Computed values

[SevenNet-l3i5 (machine-learned potential)] Au₂CuIn₃ in P3̄m1: ΔE_f = -0.17 eV per atom
[r2SCAN0] MgZnO₂ in P3m1, ordered, space group P3m1, 50% unlike pairs: calculated energy band gap = 4.58 eV; vs measured: Mg0.5Zn0.5O (alloy): band gap = 4.5 eV (film, metastable solid solution)
[PET-OMAD-S (machine-learned potential)] TaMo₄CN₄ in P6̄m2: lowest optical phonon frequency at Γ (imaginary shown as negative) = 77.14 1/cm
[GGA-PBEsol] MgZn2Se3 in P3m1: lowest optical phonon frequency at Γ (imaginary shown as negative) = 29.64 1/cm
[GGA-PBE] Ti₂CN in P4/mmm, at 2 GPa: calculated energy band gap = 0.00 eV
[MACE-MPA-0 (machine-learned potential)] hcp Co in P6₃/mmc (remark: without LO-TO splitting): highest-frequency Γ mode without LO–TO splitting = 246 1/cm
[r²SCAN] GaAl3N4 in Cm, -0.5% biaxial strain in the (001) plane: hole effective mass m_h* harmonically averaged over directions = 0.694 m_0
[r²SCAN] HfGeO₄ in I4₁md: conduction-band effective mass = 0.36 m_0